First-principles data

Calculations on orthorhombic YNbFe₁₀ (Pmmm) with DFT (r2SCAN) yield a nearest-neighbour spacing d(Fe–Fe) of 2.42 Å, a Nb–Fe nearest-neighbor distance of 2.76 Å and an Y–Fe nearest-neighbor distance of 2.90 Å.